Simulation summary

substitutional Mg at the Al site of the Σ5 (310)[001] symmetric tilt grain boundary in CsCl-type RhAl, area per solute atom of 0.84 nm² / PBEsol (remark: not checked against measurements) / segregation energy from a substitutional site in bulk RhAl (negative if bound) (most stable site): -0.08 eV